DFT results

Task: estimate the RPBE on rescaled PBEsol geometries result for a step kink (step edge ∥ [011]) on the (100) surface of Cu (copper) [Fm3̄m] (modeled as a stepped and kinked (11 2̄ 1) surface, not reconstructed, inter-kink distance = 7.6 Å, terrace width = 9.3 Å) (remark: the same calculation in r2SCAN+rVV10 missed its lab check; not converged with the slab's thickness or the k-mesh).
Answer: mean distance between thermal kinks (estimated at 25 °C for independent kinks) 7.8 nm

Task: estimate the RPBE result for bcc Ta Σ3 (111)[11̄0] symmetric tilt grain boundary containing O solute (one solute per 0.76 nm² of boundary area) (remark: only its sign in r2SCAN was checked against measurements).
Answer: Rice-Wang change in the work of separation per solute atom (negative if embrittling) (solute at its most stable site on either fracture surface) -0.84 eV

Q: What does HSE06 ΔSCF on r²SCAN+rVV10 geometries give for an O atom (bonded to C, and to Zn of the surface; accepting an H bond from O) of intact adsorbed acetylacetone (enol) on bare zinc-blende ZnS(110) (adsorption density 0.82 nm⁻²) (remark: not checked against measurements; less sure, as electrons probably drifted into a level that the hole pulls down)?
A: The core-level O 1s binding-energy shift (relative to O bonded to C in gaseous Hacac) is 0.52 eV.

Task: estimate the ωB97X-D3(BJ) result for the gas-phase ligand exchange ScCp2Cl + AlCl3 → ScCpCl2 + AlCpCl2.
Answer: Sc-C distance (reacting bond in the first reactant) 2.44 Å, Sc-C Mayer bond order (reacting bond in the first reactant) 1.82, Hirshfeld charge on the Sc in the first reactant 0.44 e, Al-Cl distance (reacting bond in the second reactant) 2.07 Å, Al-Cl Mayer bond order (reacting bond in the second reactant) 1.27 and Hirshfeld charge on the Al in the second reactant 0.54 e

Task: estimate the DD-PBE0 on HSE06 geometries result for the vacancy–Al complex (Vac_O–Al_La) in hexagonal lanthanum oxide (charge -2, spin 1, on the O site with 4 La at a mean 2.39 Å, about C1 symmetry, nucleus: La with 6 O at 2.38 to 2.85 Å, 3.92 Å from the atom with the most spin) (remark: the ground state is unsure; probably depends on the cell's size).
Answer: net spin on the atom (in its Voronoi cell) 0.172 electrons

Task: estimate the rev-vdW-DF2 result for the reaction Rh(acac)(cod)* → Rh(acac)* + cod* on Rh(111) precovered with 5.1 H per nm² (1.57 nm² cell, acac: acetylacetonate, cod: 1,5-cyclooctadiene) (remark: this method missed its lab check on clean surfaces' barriers; any barrier to entering the layer is left out; only an estimate, as no saddle converged).
Answer: energy of the transition state relative to the gas-phase reactant -0.63 eV

Task: estimate the r²SCAN ΔSCF result for the vacancy–P complex (Vac_Hf–P_Si) in zircon-type hafnium silicate (charge -1, atom: Hf with 7 O at 1.96 to 2.22 Å, 3.6 Å from the defect) (remark: such values missed their lab check, which had only other elements; the frozen core may make Hf's shifts 10 to 20% too large).
Answer: core-level Hf 4f binding-energy shift (relative to the perfect crystal) -0.52 eV, initial-state part of the Hf 4f shift (relative to the perfect crystal) -0.58 eV and final-state (screening) part of the Hf 4f shift (relative to the perfect crystal) 0.06 eV

Q: What does r²SCAN+rVV10 give for a single Ti adatom on 3% biaxially tensile-strained Ir(111) (remark: this method missed its lab check on metal adatoms; the program warned about an electronic state)?
A: The adsorption energy from the free atom (negative if bound) is -6.789 eV.

Task: estimate the RPBE on rescaled r²SCAN geometries result for interstitial Ar in Ni2Al3 [P-3m1] (under 1 bar of Ar, if no compound forms) (remark: not checked against measurements).
Answer: log10 of the solubility in Ar atoms per host atom (100 °C) -95.9, log10 of the solubility in Ar atoms per host atom (400 °C) -56.1 and log10 of the solubility in Ar atoms per host atom (800 °C) -37.6

Task: estimate the rev-vdW-DF2 result for atomic I adsorbed on Si-terminated CoSi2(111) precovered with 1.3 iPr-amd per nm² (1.49 nm² cell, iPr-amd: N,N'-diisopropylacetamidinate).
Answer: shortest bond from adsorbate I to surface Si 2.69 Å and shortest bond from adsorbate I to surface Co 2.77 Å

Q: What does HSE06 + one-dimensional multiphonon theory give for Ge on C's site next to Mg on C's site in C [Fd-3m] (net spin 1 μB at charge -1 and 0 μB at charge -2) (remark: it has rearranged away from the named sites; the pair isn't bound at some charges; such values missed their lab check badly, and real capture can be far faster)?
A: The direct multiphonon capture cross-section at 300 K (electron capture at charge -1) is 9.2e-19 cm², the direct multiphonon capture cross-section at 150 K (electron capture at charge -1) is 1.1e-19 cm², the direct multiphonon capture cross-section at 450 K (electron capture at charge -1) is 2.2e-18 cm², the direct multiphonon capture coefficient at 300 K (electron capture at charge -1) is 1.5e-11 cm³/s and the activation energy of the capture cross-section near 300 K (electron capture at charge -1) is 0.06 eV.

Task: estimate the ωB97M-V//ωB97X-D3(BJ) result for the gas-phase ligand exchange RuOF4 + Al(CH3)2Cl → RuOClF3 + Al(CH3)2F (remark: not checked against measurements).
Answer: transition-state enthalpy at 298 K (relative to the separated reactants, singlet path, step 2 of 2) -84.8 kJ/mol

Task: estimate the HSE06 ΔSCF on r²SCAN geometries result for an O atom (neighbours Zn at 1.96 Å (which has 4 O), Zn at 1.97 Å (4 O), Zn at 2.02 Å (5 O), In at 2.14 Å (6 O)) in amorphous In-Zn oxide (In:Zn = 1:5) (defect-free, quenched sample 5) (remark: not checked against measurements; a learned potential made the glass).
Answer: core-level O 1s binding-energy shift (relative to its element's mean in the defect-free film) -0.14 eV

Q: What does r²SCAN ΔSCF on r²SCAN+rVV10 geometries give for a C atom (in C5H7O2; bonded to 3 H and C; one of 2 alike) of reacted acetylacetone (enol) (split into C5H7O2 (on Ti) and H (on O)) on bare (110) surface of rutile TiO₂ (adsorption density 0.87 nm⁻²) (remark: other products may be lower)?
A: The core-level C 1s binding energy (from the vacuum level of the adsorbate-free surface, calibrated to one measured line) is 290.86 eV.

Task: estimate the HISS result for Li replacing Be (Li_Be) in wurtzite beryllium oxide [P6₃mc] (spin magnetic moments of 1 and 0 μB in charge states 0 and -1, respectively) (remark: such values missed their lab check).
Answer: vertical emission energy if radiative (electron capture at charge 0) 7.71 eV and vertical photoionization energy (hole release from charge 0) 3.13 eV

Q: What does B3LYP-D4/C-PCM with no outer waters give for [Te(C₂HO₄)(OH)₃] in water (seesaw, singlet, ligand bound by 1 carboxyl O, protonated at carboxyl O; ligand, in any protonation state: oxalate)?
A: The bond length from Te to the ligand's carboxyl O is 2.370 Å, the shortest bond length from Te to hydroxide is 1.943 Å and the longest bond length from Te to hydroxide is 1.976 Å.

Task: estimate the PBEsol on r²SCAN+rVV10 geometries result for a shorted metal-ferroelectric-metal structure of Pca2_1 Hf₀.₅Zr₀.₅O₂(001) with N-terminated NbN(111) as top and bottom electrodes (ordered alloy, 8 cation layers thick, NbN (NaCl structure) strained to the film's in-plane lattice, single-domain state, abrupt interfaces, polarization zero at cubic fluorite) (remark: the same calculation in HSE06 missed its lab check; an electrode reconstructed).
Answer: hole barrier (interface that the polarization points toward) 0.75 eV

Task: estimate the TASK result for the C_Si defect near the SiO₂/4H-SiC interface, polar-face model 3 (SiC side of interface 2 between C-face 4H-SiC(0001̄) and SiO₂, depth 1.6 Å, site with bonds to 4 C) (remark: one site in one model; includes a wider rearrangement of the stack; the same calculation in HSE06 missed its lab check).
Answer: transition level above valence band of 4H-SiC (0/-2) 2.86 eV

Task: estimate the transition-state theory on RPBE with r²SCAN+rVV10's prefactor result for an individual Mg atom on the (111) surface of Pt (remark: the same calculation in r2SCAN+rVV10 missed its lab check on barriers).
Answer: rate per path of hopping in the easiest direction (25 °C) 2.6e+10 s⁻¹ and rate per path of hopping in the easiest direction (100 °C) 6.9e+10 s⁻¹

Q: What does DD-r²SCAN give for the O–Bi complex (Oᵢ–Bi_Ge) in Ge (germanium) (spin magnetic moments of 1 and 0 μB in charge states 0 and -1, respectively) (remark: one charge is never the lowest (negative U); the pair isn't bound at some charges; such values missed their lab check)?
A: The emission width at 0 K (hole capture at charge -1) is 0.08 eV.

Task: estimate the LAK on r²SCAN geometries result for an O atom (bonded to 3 In and 1 Zn; 3.07 Å from the defect) at interstitial H (charge -1; as H on metal; nearest metals Zn at 1.7 Å, In at 1.9 Å, In at 3.1 Å, Zn at 3.2 Å and In at 3.2 Å) in amorphous phase of In-Ga-Zn-O with 4:1:1 cation stoichiometry (remark: such values missed their lab check; a learned potential made the glass; usually not the lowest form at this charge).
Answer: quadrupole coupling C_Q of ¹⁷O -2.78 MHz

Task: estimate the HSE06 on r²SCAN geometries result for Fe_Si at the C-core Lomer edge dislocation in SiC (silicon carbide) [F4̄3m] (Burgers vector 1/2⟨110⟩, line along ⟨110⟩, glide plane (001), core structure: 5/7 ring, one defect per 12.3 Å of line) (remark: the same calculation in r2SCAN missed its lab check in Si; the crystal between the cell's cores is strongly sheared).
Answer: binding energy to the dislocation (positive if they attract, Fermi level 0.34 eV above the valence band) 1.31 eV and binding energy to the dislocation (positive if they attract, Fermi level 2.18 eV above the valence band) 1.50 eV

Q: What does r²SCAN on HSE06 geometries give for Ir replacing Si (Ir_Si) in zinc-blende Si₀.₅Ge₀.₅ (an ordered alloy, charge 0, spin 1/2, about C3v symmetry, nucleus: Si with 4 Ge at 2.40 Å, 7.78 Å from the atom with the most spin, mean of 3 alike) (remark: rough, as it's sensitive to the k-mesh; the isotropic part lacks core polarization)?
A: The isotropic ²⁹Si hyperfine coupling a is -7.33 MHz and the axial ²⁹Si hyperfine coupling b (A∥ = a + 2b) is -1.37 MHz.

Q: What does r²SCAN+rVV10 give for the reaction H2 → H* + H* (dissociative adsorption) on bare wurtzite ZnO(10-10) (1.34 nm² supercell) (remark: this method missed its lab check on barriers)?
A: The activation barrier (from the adsorbed state) is 0.17 eV, the transition-state energy (relative to the separated reactants) is -0.05 eV and the overall barrier (largest rise from any state to a later one) is 0.17 eV.

Q: What does GGA-PBEsol give for ZrSi₂ (zirconium disilicide) [Cmcm] (C49 structure, axes c < a < b, in tension along [010], other stresses relaxed)?
A: The true tensile stress (at 1% tensile strain) is 1.57 GPa, the true tensile stress (at 2.5% tensile strain) is 3.77 GPa, the true tensile stress (at 5% tensile strain) is 7.24 GPa, the true tensile stress (at 7.5% tensile strain) is 10.4 GPa, the true tensile stress (at 10% tensile strain) is 13.0 GPa and the true tensile stress (at 12.5% tensile strain) is 15.5 GPa.

Q: What does DD-PBE0 on HSE06 geometries give for the vacancy–S complex (Vac_Ga–S_N) in GaN (gallium nitride) (charge -1, spin 1/2, about C1 symmetry, nucleus: N with 4 Ga at 1.95 to 1.96 Å, 2.97 Å from the atom with the most spin)?
A: The isotropic ¹⁴N hyperfine coupling a is 5.20 MHz, the axial ¹⁴N hyperfine coupling b (A∥ = a + 2b) is 2.19 MHz, the quadrupole coupling eQVzz/h of ¹⁴N is -0.08 MHz and the net spin on the atom (in its Voronoi cell) is 0.039 electrons.

Task: estimate the rev-vdW-DF2 result for the TiN(100) surface with one top-plane N atom replaced by Sc (Sc displaced from the lattice site after relaxation) (remark: magnetic, but relaxed without spin; metastable, as the impurity lies lower away from the site).
Answer: height of Sc above the clean surface's top atoms 1.82 Å, displacement of Sc from the lattice site 1.82 Å, distance from Sc to the nearest Ti 2.96 Å, distance from Sc to the nearest N 3.51 Å, Bader charge of Sc 0.30 e and largest displacement of a host atom 0.14 Å

Task: estimate the r²SCAN+rVV10 result for wurtzite AlN with Y on 33.3% of the cation sites ((0001) film at +3% biaxial strain, one quasi-random Al32Y16N48 cell, uniform polarization reversal through the layered hexagonal structure).
Answer: volume per cation site (at the transition state) 24.05 Å³, c/a ratio (at the transition state) 1.357 and calculated band gap (at the transition state) 1.82 eV

Q: What does ωB97M-V/SMD//B3LYP-D4 with no outer waters give for the aqueous equilibrium [Bi(H3SiO4)(H2O)7]²⁺ + H3SiO4⁻ ⇌ [Bi(H3SiO4)2(H2O)3]⁺ + 4 H2O (ligand, in any protonation state: silicate) (remark: this method missed its lab check; the method's mean absolute error on like measurements is 9.3 log units)?
A: The log10 of the binding constant at 25 °C is 18.4 and the standard Gibbs energy of reaction at 25 °C is -104.8 kJ/mol.

Task: estimate the transition-state theory with Eckart tunneling on ωB97M-V//ωB97X-D3(BJ) result for the gas-phase oxidative addition Ru(Me-amd)2(CO) + HCl → RuH(Me-amd)2Cl(CO) (Me-amd: N,N'-dimethylacetamidinate) (remark: this method missed its lab check on rates; part of the path wasn't followed, so the barrier may be higher; one step's saddle wasn't found in DFT; overstated, as the saddle lies below the reactants; may be far slower at low pressure).
Answer: log10 of the reaction probability per collision (100 °C, high-pressure limit) -0.8, log10 of the reaction probability per collision (200 °C, high-pressure limit) -1.3, log10 of the reaction probability per collision (300 °C, high-pressure limit) -1.7 and log10 of the reaction probability per collision (400 °C, high-pressure limit) -1.9

Q: What does PBEsol + harmonic transition-state theory on rescaled r²SCAN geometries and vibrations give for Cl migration by the interstitial mechanism in Pd2Si [P-62m] (on the way Cl takes a site of Pd and pushes that atom out, in the fastest direction, nearly isotropic) (remark: not checked against measurements; the whole cell distorts at a saddle, so it may depend much on the cell's size; the small cell strains the saddle, raising its energy; the barrier within one plane is at rougher settings; one hop wasn't confirmed by a DFT saddle, so a barrier may be higher; a lower path may have been missed)?
A: The log10 of the diffusivity in m²/s (100 °C) is -36.3, the log10 of the diffusivity in m²/s (400 °C) is -22.8, the log10 of the diffusivity in m²/s (800 °C) is -16.5, the activation energy of diffusion (Arrhenius slope at 400 °C) is 2.24 eV and the log10 of the diffusion prefactor D0 in m²/s (400 °C) is -6.0.

Task: estimate the r²SCAN result for an O atom (bonded to 3 Ga; to 1 In and 2 Ga without the defect; 2.46 Å from the defect) at an O vacancy with two H 4.0 and 5.8 Å away (charge +2; as one H on metal and a hydroxyl; the missing O was bonded to 3 Ga; the metals nearest to the vacant site are Ga at 2.1 Å, Ga at 2.2 Å, Ga at 2.6 Å, Ga at 2.8 Å and Ga at 3.0 Å) in amorphous In-Ga oxide (In:Ga = 1:5) (remark: such values missed their lab check; a learned potential made the glass; includes a lasting rearrangement of the glass).
Answer: quadrupole coupling C_Q of ¹⁷O 5.29 MHz and field-gradient asymmetry η 0.43